Relaxed structures from a DFT study of an ordered alloy with Bi on 1 of 8 P sites in InP (F-43m); neutral In8P7Bi cell of symmetry F-43m, in shear on (111) along [11-2]

They can include metastable forms, forms that only their symmetry keeps from distorting, and reference structures, such as a clean host or a free molecule. Many lattices were held, and may come from another functional.

The crystal with its guest (In8P7Bi), relaxed in RPBE with its shear strain held at 31.5% and its other strains free:
{"group": "Cm", "cell": {"a": 14.076, "b": 8.92, "c": 9.877, "beta": 134.46}, "sites": [["Bi", "2a", 0.4289, 0.5, 0.1791], ["In", "2a", 0.4946, 0.5, 0.9523], ["In", "2a", 0.4947, 0.5, 0.5371], ["In", "2a", 0.4986, 0, 0.9928], ["In", "2a", 0.4987, 0, 0.5045], ["In", "4b", 0.2243, 0.2318, 0.4743], ["In", "4b", 0.2534, 0.2429, 0.0033], ["P", "2a", 0.3397, 0.5, 0.5899], ["P", "2a", 0.3788, 0, 0.6289], ["P", "2a", 0.3937, 0, 0.1438], ["P", "4b", 0.1291, 0.2468, 0.1179], ["P", "4b", 0.1292, 0.2469, 0.6404]]}

The crystal with its guest (In8P7Bi), relaxed in RPBE with its shear strain held at 35% and its other strains free:
{"group": "Cm", "cell": {"a": 14.04, "b": 8.867, "c": 9.84, "beta": 134.38}, "sites": [["Bi", "2a", 0.2497, 0, 0.3127], ["In", "2a", 0.0092, 0, 0.5092], ["In", "2a", 0.0451, 0.5, 0.5562], ["In", "2a", 0.4548, 0.5, 0.9655], ["In", "2a", 0.4909, 0, 0.9907], ["In", "4b", 0.2501, 0.2283, 0.0324], ["In", "4b", 0.2501, 0.261, 0.496], ["P", "2a", 0.2499, 0.5, 0.918], ["P", "2a", 0.25, 0, 0.8693], ["P", "2a", 0.25, 0.5, 0.3463], ["P", "4b", 0.0141, 0.2552, 0.3831], ["P", "4b", 0.4859, 0.2552, 0.8546]]}

The crystal with its guest (In8P7Bi), relaxed in RPBE with its shear strain held at 28% and its other strains free:
{"group": "Cm", "cell": {"a": 14.118, "b": 8.95, "c": 9.734, "beta": 133.29}, "sites": [["Bi", "2a", 0.4156, 0.5, 0.1662], ["In", "2a", 0.0004, 0, 0.5372], ["In", "2a", 0.4975, 0, 0.993], ["In", "2a", 0.4977, 0, 0.5018], ["In", "2a", 0.4991, 0.5, 0.9624], ["In", "4b", 0.231, 0.2369, 0.4807], ["In", "4b", 0.2509, 0.2427, 0.0008], ["P", "2a", 0.3504, 0.5, 0.6005], ["P", "2a", 0.3764, 0, 0.6264], ["P", "2a", 0.3871, 0, 0.1373], ["P", "4b", 0.1276, 0.2485, 0.1196], ["P", "4b", 0.1284, 0.2488, 0.6365]]}
